crystal, case, theory, upper cut-off frequency enclosing 50% of the integrated spectral thermal conductivity κ(ω) [cm-1], upper cut-off frequency enclosing 90% of the integrated spectral thermal conductivity κ(ω) [cm-1]
beta-CrAsO4, absolute temperature 600 K, r2SCAN+U, 79, 193